First-principles data

Q: What does r²SCAN give for a Ti atom (bonded to 1 N at 2.01 Å, 1 O at 2.01 Å, 1 C at 2.08 Å and 2 Al at 2.89 to 3.11 Å; bonded to the added N; in the electrode's outer plane) at interstitial N (0.3 Å outside the electrode's outer plane) in a stack of Ti$_3$AlC(001)/a-HfO$_2$/Ti$_3$AlC(001) stack (remark: one small model of the interface; the stack's own moments are left out)?
A: The Bader charge of Ti (ground state) is 1.46 e.